DFT results

Te + Te system (two neutral atoms in free space), lowest-energy state found, separate α and β spatial orbitals by scalar-relativistic LDA (remark: unlike r2SCAN's) => net number of unpaired spins (0.7 Å apart) 2
isolated system of one neutral yttrium atom and one neutral rhodium atom, lowest-energy state found, separate α and β spatial orbitals by scalar-relativistic PBE0 (remark: unlike r2SCAN's) => net number of unpaired spins (0.5 Å apart) 0.00